First-principles data

Y4Sb2AsTe (P2/m) by r2SCAN+rVV10 => interband ε2 at 0.5 eV 2.4, interband ε2 at 0.75 eV 0.62, interband ε2 at 1 eV 0.76, interband ε2 at 1.25 eV 4.0, interband ε2 at 1.5 eV 6.1, interband ε2 at 2 eV 8.0
Y-Ni-Au compound Y2NiAu3 (No. 25) by r2SCAN => interband ε2 at 0.5 eV 44, interband ε2 at 0.75 eV 31, interband ε2 at 1 eV 26, interband ε2 at 1.25 eV 20, interband ε2 at 1.5 eV 19, interband ε2 at 2 eV 14